Computed values

Q: What does r2SCAN+rVV10 give for iron diantimonide (space group #58)?
A: The largest atomic magnetic moment is 1.50 μB, the μ_0M_s is 0.23 T, the absolute DOS spin polarization at E_F is 60 % and the E(lowest non-FM order) − E(FM) is 3 meV per magnetic atom.

Task: estimate the r2SCAN result for LaFeAsN (space group #129).
Answer: largest atomic magnetic moment 2.99 μB, μ_0M_s 0.00 T, absolute DOS spin polarization at E_F 0.0 % and E(lowest non-FM order) − E(FM) -270.9 meV per magnetic atom

Q: What does r2SCAN+U give for KCuCoF7 (space group #7)?
A: The largest atomic magnetic moment is 3.08 μB and the μ_0M_s is 0.00 T.

Task: estimate the PBE result for Rb3MnO4 (space group #36).
Answer: largest atomic magnetic moment 1.38 μB, μ_0M_s 0.00 T and E(lowest non-FM order) − E(FM) -2 meV per magnetic atom